DFT results

Q: What does revPBE+D3(BJ) give for Al<sub>5</sub>As<sub>5</sub>InP in Cm, no. 8 (remark: doubtful: it includes the strain energy of another functional's geometry)?
A: The ΔE<sub>mix</sub> vs. Cm Al<sub>5</sub>InP<sub>6</sub> and Cm Al<sub>5</sub>InAs<sub>6</sub> is -0.121 meV/atom.